crystal	system	theory	remark	result
Fe3(CO)9Te2(s)	crystal of discrete molecules packed in P-1, 2 f.u. in the primitive cell	r2SCAN+rVV10//rev-vdW-DF2	the same calculation in rev-vdW-DF2 missed its lab check on differences between like compounds	static-lattice sublimation energy 127.6 kJ mol⁻¹; molar sublimation enthalpy Δ_subH_m(298 K) 123.3 kJ mol⁻¹
solid Fe(C10H14O2)(CO)3 (C10H14O2 has SMILES CC(=O)OC1=CC(C)(C)CC=C1)	crystal of discrete molecules packed in P-1, 2 f.u. in the primitive cell	PBE0-D4//rev-vdW-DF2	the same calculation in rev-vdW-DF2 missed its lab check on differences between like compounds	static-lattice sublimation energy 91.9 kJ mol⁻¹; molar sublimation enthalpy Δ_subH_m(298 K) 86.6 kJ mol⁻¹; ΔE_disp (D4 part of the static sublimation energy) 99.2 kJ mol⁻¹
sublimation Nb2(C3H9NSi)2(NMe2)6(s) → Nb2(C3H9NSi)2(NMe2)6(g) (C3H9NSi has SMILES C[Si](C)(C)[N-2])	molecular crystal, space group P-1, Z = 6 in the primitive cell, hypothetical structure based on the Ta analogue	r2SCAN-D4//rev-vdW-DF2	the same calculation in rev-vdW-DF2 missed its lab check on differences between like compounds	static-lattice sublimation energy 121.1 kJ mol⁻¹; subl. enthalpy (298 K, ΔE_static − 2RT approximation) 116.1 kJ mol⁻¹; ΔE_disp (D4 part of the static sublimation energy) 88.6 kJ mol⁻¹
sublimation 1/2 Y2(C2H12B2N)6(s) → YB6C6H36N3(g) (C2H12B2N has SMILES [BH3-][N+]([BH3-])(C)C)	molecular crystal, space group Pna2₁ (C₂ᵥ⁹, No. 33), Z = 4	rev-vdW-DF2	this method missed its lab check on differences between like compounds; this functional's sublimation energies depend on the pseudopotentials	static-lattice sublimation energy 122.9 kJ mol⁻¹; subl. enthalpy (298 K, ΔE_static − 2RT approximation) 118.0 kJ mol⁻¹
solid Os(C10H14)(acac)2 (C10H14 has SMILES CC1=CCC2C=CCC1C2)	molecular crystal, space group P21/c, Z = 4 in the primitive cell, hypothetical structure based on the Ru analogue	PBE0-D4//rev-vdW-DF2	the same calculation in rev-vdW-DF2 missed its lab check on differences between like compounds	static-lattice sublimation energy 116.0 kJ mol⁻¹; subl. enthalpy (298 K, ΔE_static − 2RT approximation) 111.1 kJ mol⁻¹; ΔE_disp (D4 part of the static sublimation energy) 134.7 kJ mol⁻¹
solid Lu(C10H10F7O2)3(phen) (C10H10F7O2 has SMILES CC(C)(C)C(=O)C=C([O-])C(F)(F)C(F)(F)C(F)(F)F)	molecular crystal, space group P21/c, 4 formula units per primitive cell, hypothetical packing copied from the Dy analogue	r2SCAN+rVV10//rev-vdW-DF2	the same calculation in rev-vdW-DF2 missed its lab check on differences between like compounds	static-lattice sublimation energy 219.4 kJ mol⁻¹; subl. enthalpy (298 K, ΔE_static − 2RT approximation) 214.4 kJ mol⁻¹
sublimation 1/2 Li2(C10H18N3)2(s) → LiC10H18N3(g) (C10H18N3 has SMILES CN(C)Cc1ccc(CN(C)C)[n-]1)	crystal of discrete molecules packed in P21/c, 4 f.u. in the primitive cell	r2SCAN-D4//rev-vdW-DF2	the same calculation in rev-vdW-DF2 missed its lab check on differences between like compounds	static-lattice sublimation energy 193.5 kJ mol⁻¹; subl. enthalpy (298 K, ΔE_static − 2RT approximation) 188.6 kJ mol⁻¹
sublimation 1/2 In2(NHtBu)2(NMe2)4(s) → InC8H22N3(g)	molecular crystal, space group P21/c, Z = 2 in the primitive cell, hypothetical structure based on the Al analogue	PBE0-D4//rev-vdW-DF2	the same calculation in rev-vdW-DF2 missed its lab check on differences between like compounds; the real compound may be bridged, and far less volatile	static-lattice sublimation energy 173.1 kJ mol⁻¹; subl. enthalpy (298 K, ΔE_static − 2RT approximation) 168.2 kJ mol⁻¹
solid C12H28GeN2S2Se (SMILES CN(C)CC(C)(C)[S][Ge]1([Se-])[S]C(C)(C)C[N+]1(C)C)	crystal of discrete molecules packed in P21/c, 4 f.u. in the primitive cell	PBE0-D4//rev-vdW-DF2	the same calculation in rev-vdW-DF2 missed its lab check on differences between like compounds	static-lattice sublimation energy 123.7 kJ mol⁻¹; subl. enthalpy (298 K, ΔE_static − 2RT approximation) 118.7 kJ mol⁻¹; ΔE_disp (D4 part of the static sublimation energy) 120.7 kJ mol⁻¹
solid Fe(C5Me5)(C4H4N) (C4H4N has SMILES c1cc[n-]c1)	molecular solid, space group P21/c, 4 f.u. per primitive cell, ordered approximation to the disordered crystal	r2SCAN-D4//rev-vdW-DF2	the same calculation in rev-vdW-DF2 missed its lab check on differences between like compounds	static-lattice sublimation energy 90.3 kJ mol⁻¹; molar sublimation enthalpy Δ_subH_m(298 K) 84.6 kJ mol⁻¹; ΔE_disp (D4 part of the static sublimation energy) 59.2 kJ mol⁻¹
solid In2(C10H22N2O2)(iPr)4 (C10H22N2O2 has SMILES CC(C)(C)N([O-])CCN([O-])C(C)(C)C)	molecular crystal, space group P21/c, Z = 4 in the primitive cell, hypothetical structure based on the Ga analogue	PBE0-D4//rev-vdW-DF2	the same calculation in rev-vdW-DF2 missed its lab check on differences between like compounds; the real compound may be bridged, and far less volatile	static-lattice sublimation energy 118.7 kJ mol⁻¹; subl. enthalpy (298 K, ΔE_static − 2RT approximation) 113.8 kJ mol⁻¹; ΔE_disp (D4 part of the static sublimation energy) 140.3 kJ mol⁻¹
solid Pb(C14H23)2 (C14H23 has SMILES CC(C)c1cc(C(C)C)c(C(C)C)[cH-]1)	molecular crystal, sp. gr. P-1, Z(primitive) = 1	r2SCAN+rVV10//rev-vdW-DF2	the same calculation in rev-vdW-DF2 missed its lab check on differences between like compounds	static-lattice sublimation energy 158.2 kJ mol⁻¹; molar sublimation enthalpy Δ_subH_m(298 K) 154.8 kJ mol⁻¹
sublimation Ag3(C5HF6N2)3(s) → Ag3(C5HF6N2)3(g) (C5HF6N2 has SMILES FC(F)(F)c1cc(C(F)(F)F)[n-]n1)	molecular solid, space group P-1, 2 f.u. per primitive cell, ordered approximation to the disordered crystal	PBE0-D4//rev-vdW-DF2	the same calculation in rev-vdW-DF2 missed its lab check on differences between like compounds	static-lattice sublimation energy 157.4 kJ mol⁻¹; molar sublimation enthalpy Δ_subH_m(298 K) 152.3 kJ mol⁻¹; ΔE_disp (D4 part of the static sublimation energy) 194.3 kJ mol⁻¹
solid Ti(C9H20N3)2Cl2 (C9H20N3 has SMILES CCN=C([N-]C(C)(C)C)N(C)C)	molecular crystal, P21/c, Z = 4 per primitive cell, hypothetical packing taken from the Zr analogue, ordered model of a disordered structure	rev-vdW-DF2	this method missed its lab check on differences between like compounds; this functional's sublimation energies depend on the pseudopotentials	static-lattice sublimation energy 163.4 kJ mol⁻¹; subl. enthalpy (298 K, ΔE_static − 2RT approximation) 158.4 kJ mol⁻¹; cohesive energy of the crystal relative to unrelaxed molecules 173.8 kJ mol⁻¹; conformational energy change from the in-crystal to the relaxed gas-phase geometry -10.4 kJ mol⁻¹